DFT results

Q: What does DFT (LDA) give for CsK3NaH5 (Cm) (remark: doubtful: the cell and its end members may not have kept one structure)?
A: The energy of mixing from CsK4H5 and CsNa4H5 in the C2/m structure is 12.96 meV/atom.